First-principles data

formula	symmetry	theory	remark	result
monoclinic Ag2SiS3(001)/rock-salt CdO(100) heterojunction	-	r2SCAN+rVV10 with HSE06 band edges	-	Ev(film) - Ev(substrate) -0.118 eV; Ec(film) - Ec(substrate) 1.51 eV
Fd-3m LuIr2(100) on Fm-3m ZrN(100)	-	r2SCAN+rVV10	-	interface separation energy 2.83 J/m2; minimum interfacial distance 2.10 Å; contact potential across the interface 2.81 eV
cubic SrO(100) deposited on cubic KMgF3(100)	-	r2SCAN+rVV10	-	interface separation energy 0.620 J/m2; minimum interfacial distance 2.20 Å; interfacial dipole -1.15 eV
hcp Lu(0001) deposited on fluorite CaF2(111)	-	r2SCAN+rVV10	-	minimum interfacial distance 2.13 Å; interfacial dipole 1.70 eV
Cu3Au(111) on La-ended La2SiO5(010) (X1 oxyorthosilicate structure)	-	r2SCAN+rVV10 with HSE06 band edges	-	n-type Schottky barrier 2.55 eV
cubic CsCl(100)/tetragonal BaCu2O2(001) heterojunction	-	r2SCAN+rVV10 with HSE06 band edges	-	Ev(film) - Ev(substrate) -2.71 eV; Ec(film) - Ec(substrate) 1.30 eV
Fm-3m LiH(100) on F-43m InP(100), fit 2	-	r2SCAN+rVV10 with HSE06 band edges	-	Ev(film) - Ev(substrate) -1.09 eV; Ec(film) - Ec(substrate) 1.49 eV
β-AlGa0.5In0.5O3–β-Ga1.75In0.25O3 heterointerface on a (001) β-Ga2O3 substrate	-	a dielectric-dependent hybrid + SOC	this method failed a lab check: barrier for holes	Ev(first layer) - Ev(second layer) 0.00501 eV
orthorhombic AgCu2PS4(110)/cubic ScPtSb(100) heterojunction	-	r2SCAN+rVV10 with HSE06 band edges	-	Ev(film) - Ev(substrate) -1.66 eV; Ec(film) - Ec(substrate) 0.0574 eV
cubic CoSi2(111) deposited on rhombohedral Sb2TeSe2(0001)	-	r2SCAN+rVV10	this method failed a lab check: work of separation	interface separation energy 0.425 J/m2
MnYSi	P4/nmm, #129	r2SCAN	-	rigidity modulus 66 GPa; Young modulus 157 GPa
cubic SrO(100)/antiperovskite Sr3BiN(110) heterojunction, coincidence cell 2	-	r2SCAN+rVV10 with HSE06 band edges	-	Ev(film) - Ev(substrate) -3.24 eV; Ec(film) - Ec(substrate) 0.814 eV
cubic TiN(100) deposited on orthorhombic SrSnO3(010)	-	r2SCAN+rVV10	this method failed a lab check: work of separation	interface separation energy 2.37 J/m2
GaP–GaAs0.1875P0.625Sb0.1875 heterointerface on a (001) AlAs0.4375P0.5625 substrate	-	HSE06 + SOC	-	Ec(second layer) - Ec(first layer) 0.171 eV; Ev(first layer) - Ev(second layer) -0.432 eV; calculated energy gap of the first layer 1.88 eV; calculated energy gap of the second layer 1.62 eV
film of Ir(111) on BaO-terminated BaZrO3(001)	-	r2SCAN+rVV10 with HSE06 band edges	-	n-type Schottky barrier 2.44 eV
Fm-3m Al(100) on P21/c BaO2H2(001)	-	r2SCAN+rVV10	-	minimum interfacial distance 1.78 Å; interfacial dipole 1.95 eV
tetragonal CdGeAs2(100)/cubic InP(100) heterojunction, coincidence cell 2	-	r2SCAN+rVV10 with HSE06 band edges	-	Ev(film) - Ev(substrate) 0.489 eV; Ec(film) - Ec(substrate) -0.439 eV
orthorhombic Sr2Ge(100)/tetragonal CuGaS2(103) heterojunction	-	r2SCAN+rVV10 with HSE06 band edges	-	Ev(film) - Ev(substrate) 0.534 eV; Ec(film) - Ec(substrate) -0.866 eV
Fm-3m ScS(100) on I4/mmm Th2N2Te(103)	-	r2SCAN+rVV10	-	minimum interfacial distance 2.15 Å; interfacial dipole 0.0137 eV
rhombohedral RbLuO2(10-14)/hexagonal WSe2(0001) heterojunction, coincidence cell 2	-	r2SCAN+rVV10 with HSE06 band edges	-	Ev(film) - Ev(substrate) -0.243 eV; Ec(film) - Ec(substrate) 3.51 eV
Pb3Pt/a-SiO2 gate stack	-	r2SCAN	a learned potential made the glass	WF_eff 3.80 eV; work function of the separated electrode 3.83 eV; unrelaxed work of separation 0.042 J/m2
Fm-3m TiN(100) on R-3m KNdS2(10-14)	-	r2SCAN+rVV10 with HSE06 band edges	this method failed a lab check: a barrier's change between two metals on one substrate; 4f levels left out	n-type Schottky barrier 0.275 eV; p-type Schottky barrier 2.80 eV
Pt3Nb/a-Al2O3 gate stack	-	r2SCAN	a learned potential made the glass	work function of the separated electrode 4.68 eV; unrelaxed work of separation 1.80 J/m2
cubic AlAs(100)/tetragonal BiOI(001) heterojunction, coincidence cell 2	-	r2SCAN+rVV10 with HSE06 band edges	-	Ev(film) - Ev(substrate) 1.71 eV; Ec(film) - Ec(substrate) 1.68 eV